When ordered TiTa0.5Nb0.5C2(110) surface (space group P4mm, tetragonal) (6.6 Å thick) is calculated with r2SCAN+SOC, the calculated bandgap is 0.00 eV. We ran HSEsol on wolframite InTaO4(001) surface (space group P2/c, monoclinic) (10.3 Å thick) and found that its VBM depth below vacuum is 7.93 eV. We ran EAM (force field) on intermetallic NiCuAl4 (space group P-3m1, trigonal) (remark: doubtful: it relaxed to a cell whose proportions differ from the given one's by over 8%) and found that its VRH shear modulus G is 35.71 GPa, its polycrystalline Young's modulus (Hill) is 94.90 GPa, its second-order elastic constant C11 is 144.2 GPa, its second-order elastic constant C12 is 68.85 GPa, its second-order elastic constant C13 is 61.49 GPa and its second-order elastic constant C33 is 159.7 GPa. We ran PET-OMat-S (machine-learned potential) on intermetallic Ag4Cu (space group C2/m, monoclinic) and found that its average volume per atom is 16.6 Å3/atom.